[DFT-PBEsol] Ge5SSeTe3 (Cm, No. 8): a-axis length = 7.229 Å, b-axis lattice constant = 4.048 Å, cell parameter along the c axis = 16.52 Å, crystallographic density Dx = 5.936 g/cc, mean nearest-neighbour (NN) spacing = 2.673 Å, β (conventional cell) = 97.33 degrees
[DFT-PBEsol] AuGeAs2 (C2/m, No. 12): a-axis length = 11.21 Å, b-axis lattice constant = 3.693 Å, cell parameter along the c axis = 4.000 Å, crystallographic density Dx = 8.912 g/cc, mean nearest-neighbour (NN) spacing = 2.556 Å, β (conventional cell) = 109.3 degrees